Formula	Space group	Case	Functional	Remark	Result	experiment
orthorhombic SrCuO2	-	ε_biax = -1.5% in the (001) plane	PBE+D3(BJ)	-	DOS near E_F (about ±0.2 eV) 0.176 states/eV per atom	-
ZrN	P63/mmc, no. 194	ε_biax = +0.8% in the (0001) plane	PBEsol	-	calculated band-gap energy 0.00 eV	unstrained ZrN (phase not stated): band gap = 0 eV (metallic, no gap)
ZrPdSn	F-43m, no. 216	+1.5% (111) biaxial strain, out-of-plane dimension fixed	MACE-MPA-0 (machine-learned potential)	without LO-TO splitting	ω_max(Γ) 167 1/cm	-
HfSi2CGe2	Imm2, no. 44	-	PET-OMat-S (machine-learned potential)	-	frequency of the lowest Γ-point optical mode (negative values denote imaginary frequencies) 50.97 1/cm	-